Simulation summary

At the DFT (r2SCAN) level, an In atom (bonded to 5 O; 3.52 Å from the defect) at an O vacancy (charge +2; the missing O was bonded to 3 In and 1 Ga; nearest metals In at 2.4 Å, In at 2.4 Å, Ga at 2.5 Å, In at 2.6 Å and Ga at 3.1 Å) in In-Ga-O in the amorphous phase (In:Ga at. ratio 1:1) (remark: not checked against measurements; a learned potential made the glass; includes a lasting rearrangement of the glass; without the cell's charged background, about 0.2 eV higher per unit of positive charge; with the core hole its sign may differ) shows an initial-state In 1s binding-energy shift (relative to its element's mean in the defect-free film) of -0.17 eV and an initial-state In 1s binding-energy shift (relative to the same atom without the defect) of -0.17 eV.
According to DFT (r2SCAN), an In atom (bonded to 6 O; 2.80 Å from the defect) at interstitial H (charge +1; as a hydroxyl; nearest metals Zn at 2.4 Å, Zn at 2.4 Å, Zn at 2.5 Å, Zn at 2.6 Å and In at 2.8 Å) in In-Zn-O in the amorphous phase (In:Zn at. ratio 1:2) (remark: not checked against measurements; a learned potential made the glass; without the cell's charged background, about 0.2 eV higher per unit of positive charge; with the core hole its sign may differ) has an initial-state In 1s binding-energy shift (relative to its element's mean in the defect-free film) of 0.27 eV and an initial-state In 1s binding-energy shift (relative to the same atom without the defect) of 0.25 eV.